Calculated properties

N12 predicts that GaInZnSe₄ in I4̄ has an average volume per atom of 25.4 Å3/atom. DFT-r2SCAN predicts that GaLaOSeS in P2₁/m has a mean nearest-neighbour distance of S of 2.233 Å and a mean nearest-neighbour distance of Se of 2.361 Å. DFT-PBEsol predicts that ordered Sn₀.₁₂₅Ge₀.₆₂₅Si₀.₂₅ in Cmm2 (ε_biax = +4.5% in the (001) plane, all other strains zero) has a frequency of the lowest Γ-point optical mode (negative values denote imaginary frequencies) of 71.29 cm⁻¹. HSE06+D3(BJ) gives HfPtSe3Te in P3m1 a formation enthalpy of -0.97 eV per atom. r²SCAN+D3(BJ)-ATM+SOC gives AlZn₂Ag₃ in Cmmm a density of states N(E) averaged over approximately E_F ± 0.2 eV of 0.192 states/eV per atom. HSE06+D3(BJ) gives BiSbS₂F₂ in Pmn2₁ an average volume per atom of 18.0 Å3/atom. DFT-r2SCAN predicts that CdZnTe2 in Pmc21 (+3% shear strain between [100] and [001]) has a mean distance to the closest neighbouring atom of 2.694 Å, a shortest Zn–neighbor distance in the first coordination shell of 2.645 Å and a d_max from Zn to its first coordination shell of 2.679 Å. DFT (LDA) predicts that Mg2SeTe in R-3m (remark: doubtful: it includes the strain energy of another functional's geometry) has a relative total energy (R3m phase taken as zero) of -19.17 meV/atom.